appearance of Cl⁺ from gaseous IrCl2Br2 under electron impact (co-products: IrClBr2 + 2 e⁻) / CCSD(T)//ωB97X-D3(BJ) (remark: not checked against measurements; a ground state's spin is unsure) / 0 K thermochemical limit for the reaction: 15.07 eV
gas-phase dissociative ionization e⁻ + Hdmap → (CH3)2NCH2CHCH3 + OH⁺ + 2 e⁻, parent molecule: 1-dimethylamino-2-propanol / PBE0-D3(BJ)//ωB97X-D3(BJ) / 0 K thermochemical limit for the reaction: 16.92 eV
gas-phase ion-pair formation e⁻ + SnMe2(CF3) → SnMe2⁺ + CF3⁻ + e⁻ / PBE0-D3(BJ)//ωB97X-D3(BJ) (remark: not checked against measurements) / 0 K thermochemical limit for the reaction: 7.73 eV
gas-phase ion-pair formation e⁻ + Co(MeCp) → Co⁺ + MeCp⁻ + e⁻ / r2SCAN-D4//ωB97X-D3(BJ) (remark: not checked against measurements) / 0 K thermochemical limit for the reaction: 9.19 eV